Calculated properties

rhombohedral Hf2S3 in No. 148 / HISS / calculated Eg 0.00 eV
monoclinic In2ScYN4 in No. 10, neutral yttrium-on-scandium antisite (YSc), 32-atom cell, μi = μi(pure element) / LDA (remark: doubtful: it includes the strain energy of another functional's geometry) / formation enthalpy 0.03 eV
L10 CoPt in P4/mmm, Al substituting for Co, 1 in 16 / r2SCAN / average DOS within approximately ±0.4 eV of the Fermi level 0.752 states/eV per atom / degree of spin polarisation around EF -62.52 % / total spin magnetic moment of the cell 36.8 μ_B / largest atomic spin magnetic moment 2.226 μ_B
orthorhombic CoScP(010) surface in No. 62, thickness t = 5.6 Å / HISS / calculated Eg 0.00 eV
monoclinic InPt5 in No. 12, neutral missing platinum atom (VPt) (site 3 of 3), 36-site supercell / HSE06 / average DOS within approximately ±0.4 eV of the Fermi level 0.644 states/eV per atom
orthorhombic AlLa2Si in No. 38 / PBEsol / average DOS within approximately ±0.4 eV of the Fermi level 0.884 states/eV per atom
L12 Pt3Ti in No. 221, chromium incorporated on the titanium sublattice (CrTi), 1 out of 8 / LDA (remark: doubtful) / average DOS within approximately ±0.4 eV of the Fermi level 0.596 states/eV per atom
orthorhombic NaCN4H3O in No. 51, ultrathin sheet, thickness of 2 layers / rev-vdW-DF2 (remark: doubtful) / electron effective mass m* 4.78 m₀
monoclinic Ta5Zr3C8 in No. 8, neutral missing tantalum atom (VTa) (site 4 of 5), 48-site supercell / r2SCAN+D3(BJ)-ATM+SOC / average DOS within approximately ±0.4 eV of the Fermi level 0.246 states/eV per atom
monoclinic MoYN3(010) surface in No. 11, thickness t = 7.3 Å / r2SCAN / valence band maximum below the vacuum level 4.37 eV
trigonal FeBaTeO6(11-20) surface in No. 149, thickness t = 10.2 Å / PBEsol / valence band maximum below the vacuum level 6.02 eV
monoclinic PtCa2As2 in No. 12 / PBEsol / mean atomic volume 21.9 Å^3/atom